Calculated properties

Q: What does rev-vdW-DF2//r²SCAN+rVV10 give for the reaction Si2H6(g) → SiH3* + SiH3* (dissociative adsorption) at two bonded surface atoms (bare Si and bare Si) on otherwise H-covered Si(110) (1.25 nm² cell) (remark: not checked against measurements)?
A: The adsorption energy before reaction (negative if bound) is -0.45 eV and the overall reaction energy, from the separated reactants to the product is -2.34 eV.

Task: estimate the r²SCAN+rVV10 result for the etch step (*CH2)(*O)2SiF + H(g) → (*O)2SiHF + *CH2• (H• breaking the Si-C back bond, from the Si side; CH2 in place of one of the site's O neighbours) on α-cristobalite SiO2(101) with a single-silanol density of 4.9 × 10^14 cm⁻² (in-plane supercell area: 1.63 nm2) (remark: not checked against measurements).
Answer: adsorption energy before reaction (negative if bound) -0.07 eV and reaction energy ΔEr from the isolated reactants to the product 0.30 eV

Q: What does rev-vdW-DF2//r²SCAN+rVV10 give for the reaction SiH2Cl2(g) → SiHCl2* + H* (dissociative adsorption; SiHCl2 goes to the Ge atom and H to the Si atom) at the two atoms of one dimer (bare Ge and bare Si) on clean Ge(001)-(2×1) surface (2.56 nm² simulation cell) (remark: not checked against measurements)?
A: The adsorption energy before reaction (negative if bound) is -0.43 eV and the overall reaction energy, from the separated reactants to the product is -1.72 eV.

Q: What does r²SCAN+rVV10 give for the etch step (*Ge)GeF3 + HF(g) → *GeH + GeF4(g) (HF breaking the last Ge-Ge back bond; once the site has reacted with 2 HF) on (2×1)-reconstructed Ge(100) surface with each dimer atom capped by a single H (lateral cell size: 1.28 nm²) (remark: not checked against measurements)?
A: The reactant adsorption energy (negative if bound) is -0.44 eV.